First-principles data

Ga(CH3O)2(CH3) + CH3OH → Ga(CH3O)3 + CH4 (gas-phase protonolysis) by PW6B95-D3(BJ)//ωB97X-D3(BJ) → H(products) − H(reactants) at 298 K -51.7 kJ mol⁻¹
reaction Ru(Me-amd)2(CO)2* → Ru(Me-amd)2(CO)* + CO* on Ru(0001) precovered with 10.1 H per nm², 1.59 nm² cell, Me-amd: N,N'-dimethylacetamidinate by harmonic transition-state theory on RPBE//rev-vdW-DF2 (remark: the search may have missed a lower arrangement of the layer; may be too fast, as any rise to the separated fragments isn't counted; the reactant is unbound in this method, so this means little) → log10 k_fwd (s⁻¹) at 200 °C 8.7, log10 k_fwd (s⁻¹) at 300 °C 9.5, log10 k_fwd (s⁻¹) at 400 °C 10.1
m-HfO2, Sn_{Hf}–Cu_{i} complex, charge +2, spin 1/2, about C1 symmetry, nucleus: Sn with 7 O at 2.03 to 2.37 Å and 1 Cu at 2.53 Å, part of the defect, 2.53 Å from the atom with the most spin by r2SCAN on HSE06 geometries (remark: the isotropic part lacks core polarization) → ¹¹⁹Sn isotropic hyperfine parameter 32.2 MHz, anisotropic part (A∥ − a)/2 of the ¹¹⁹Sn hyperfine interaction -1.32 MHz
interstitial N at the Σ5 (310)[001] symmetric tilt grain boundary in bcc Mo, 0 K tensile test normal to the GB at fixed cross section, one N solute per 0.31 nm² of GB, bicrystal model with 52 sites, 5.2 Å smallest width and 13 Å GB spacing, elongation relative to the clean bicrystal, tension positive by DFT (r2SCAN) (remark: not fully relaxed) → normal stress σn (ε = 15%) 15.6 GPa
bixbyite Sc2O3, Mo_{i} center by DD-RSH-CAM → Mo–O nearest-neighbour bond length for charge 0 2.19 Å
gas-phase dissociation AsH(OiPr)2⁺ → AsH(OiPr) + OiPr⁺ (rearranged) by ωB97M-V//ωB97X-D3(BJ) (remark: not checked against measurements) → ΔE_diss(0 K) 0.12 eV
single Cl adatom on bare W-terminated WC(0001) by RPBE (remark: the same calculation in r2SCAN+rVV10 missed its lab check on barriers) → adatom migration barrier for hopping in the most favourable direction 0.553 eV
4H-SiC (#186), P_{C}–V_{C} complex, 4H polytype, charge -1, C1 symmetry, atom: the defect's P, with 4 Si as neighbours by DFT (r2SCAN) (remark: the structure may be metastable in r2SCAN) → highest single-atom vibrational wavenumber with all other atoms frozen 470 cm-1, Einstein wavenumber along the intermediate principal axis (all other atoms fixed) 451 cm-1, Einstein-oscillator wavenumber ν̃_E for one atom vibrating along its axis of smallest force constant in an otherwise rigid lattice 397 cm-1
W (Im-3m), ordered alloy with Os on 1 of 16 W sites, neutral W15Os cell of symmetry Pm-3m by DFT (r2SCAN) → lattice constant a_avg expressed for the parent unit cell 3.160 Å
Si2CN4 (#41), Ca_{Si} center by DD-RSH-CAM (remark: the carriers may be the host's own; a charge may not be stable) → charge-state transition level (4+/+) referenced to the VBM 1.27 eV, charge-state transition level (4+/+) under the CBM 6.19 eV
the reaction 2 MoOCl4(g) + 21/2 SiH2Cl2(g) → MoSi2(s) + MoO2Cl2(g) + 3/2 SiCl4(g) + 7 SiHCl3(g) + 7 H2(g) by optB88-vdW//rev-vdW-DF2 (remark: this method missed its lab check, putting depositions too far uphill) → ΔE_elec of reaction -4.99 eV, ΔG_rxn (200 °C, each gas at 1 bar) -6.71 eV, ΔG_rxn (300 °C, each gas at 1 bar) -7.01 eV, ΔG_rxn (400 °C, each gas at 1 bar) -7.32 eV
amorphous SiO2 with 4.1 F per nm², intact adsorbed BuPO3H2, coverage 0.69 per nm² by r2SCAN on r2SCAN+rVV10 geometries (remark: one small patch, and a learned potential made the glass; the surface is metastable, as it has a lower form) → vacuum level (VL) shift due to the adsorbate, referenced to the adsorbate-free surface -0.80 eV
gaseous GeCl2(hfac), name: dichloro(hexafluoroacetylacetonato)germanium by ωB97M-V//ωB97X-D3(BJ) (remark: not checked against measurements) → adiabatic electron affinity EA_ad (anion undergoes rearrangement) 3.66 eV
the reaction Si3H8* → SiH3SiHSiH3* + H* on Si-terminated C54-TiSi2(111) precovered with 5.9 I per nm², 1.36 nm² cell by rev-vdW-DF2 (remark: this method missed its lab check on clean surfaces' barriers; the layer has a lower arrangement that the search missed) → transition-state energy relative to the gas-phase reactant 0.66 eV
ferroelectric Pca2_1 ZrO2(001) film sandwiched between Ti-terminated TiN(111) electrodes under short-circuit conditions, 8 cation planes thick, rock-salt TiN strained to fit the film, abrupt single-domain model, polarization counted from cubic fluorite, with 1/2 O removed for each outermost cation at its top interface, polarized toward the top interface by LDA on r2SCAN+rVV10 geometries (remark: not checked against measurements; includes any change in the interface's reconstruction) → uncorrected energy cost of removing oxygen from the stoichiometric interface, with O2 at 0 K as reference 5.64 eV per O removed
wurtzite AlN, Ge_{Al}–Ti_{Al} complex, charge +1, spin 1/2, about Cs symmetry, nucleus: Ti with 4 N at 1.95 to 2.11 Å, part of the defect and with the most spin by PBEsol on HSE06 geometries (remark: transition-metal guests' couplings missed their lab check; much of the isotropic part may be the PAW potential's error; the orbital term is left out, and may be large) → ⁴⁷Ti Fermi contact term a_iso 26.3 MHz
amorphous gallium zinc oxide (1:2 Ga:Zn) with one O replaced by Cl, Fermi level at the CB minimum, reservoirs ½Cl2 and ½O2 by HSE06 (relaxed in HSE06) (remark: a learned potential made the glass; not checked against measurements) → standard deviation of the formation energy over sites, charge state +1 0.34 eV
dissociation of adsorbed N2H4 into 2 adsorbed NH2 on Rh(211) at a Cl precoverage of 5.6 nm⁻², in-plane cell area 1.07 nm² by harmonic transition-state theory on RPBE//rev-vdW-DF2 → log10 k_fwd (s⁻¹) at 200 °C 6.3, log10 k_fwd (s⁻¹) at 300 °C 7.7, log10 k_fwd (s⁻¹) at 400 °C 8.8, log10 of the reverse reaction rate per site in s⁻¹ at unit coverages and 300 °C 2.7
extra Ag atom in organosilicate low-k glass (SiCOH) with one methyl group bonded to each Si, net charge +2, mean of per-cell minimum-energy sites by DFT (r2SCAN) (remark: this method missed its lab check; the glass is a bond-switching model) → dNN of Ag 2.21 Å
GaSb (space group F-43m) doped with 2.7×10²⁰ cm⁻³ S occupying 1.56% of the Sb sublattice, regular array of uncharged dopant atoms, r2SCAN+rVV10-optimized cell of the undoped host, spin-orbit effects omitted by DFT (r2SCAN) (remark: the same calculation in HSE06 missed its lab check) → calculated bandgap shift of the undoped host with the same number of added electrons and a uniform compensating background 0.000 eV
ZB GaAs, W_{Ga} center, charge +1, spin 1, about Td symmetry, nucleus: Ga with 4 As at 2.45 to 2.46 Å, 8.01 Å from the atom with the most spin, mean of 12 alike by r2SCAN on HSE06 geometries (remark: the isotropic part lacks core polarization; in a test radical the isotropic part was over 25% off the all-electron value) → isotropic hyperfine parameter a(⁶⁹Ga) 2.59 MHz, Ga-69 dipolar hyperfine constant A_dip (A∥ = A_iso + 2A_dip) 0.20 MHz
amorphous In-Zn mixed oxide with a molar In-to-Zn ratio of 1:1, Zn atom (bonded to 4 O; 3.93 Å from the defect) at interstitial H (charge -1; as a hydroxyl; nearest metals Zn at 2.5 Å, In at 2.6 Å, In at 2.8 Å, Zn at 2.8 Å and In at 3.5 Å) by HSE06 on r2SCAN geometries (remark: such values missed their lab check; a learned potential made the glass; it may ionize in a larger cell; metals trap two of the electrons, and in HSE06 such forms are almost never as stable as charge +1; includes a lasting rearrangement of the glass) → ⁶⁷Zn quadrupole coupling constant (C_Q) 21.0 MHz
the reaction TaI* → Ta* + I* on Si-terminated TaSi2(10-12) precovered with 15.7 Si per nm², 1.53 nm² cell by RPBE//rev-vdW-DF2 (remark: the surface itself rearranges; the layer rearranges into a lower form than its reference; counts from the reactant's rearranged layer; the top may be too high, as its layer is in a higher form than the reactant's; the layer is metastable) → barrier height from the adsorbed reactant to the transition state 0.83 eV
monoclinic ZrO2 (P21/c), Ga on Zr's site next to Y on Zr's site, charge -2, atom: Ga with 6 O at 1.91 to 2.18 Å, part of the defect by PBEsol ΔSCF on r2SCAN geometries (remark: such values missed their lab check, which had only other elements) → Ga 2p core-level binding energy shift relative to substitutional Ga on the Zr site in charge state -1 -0.25 eV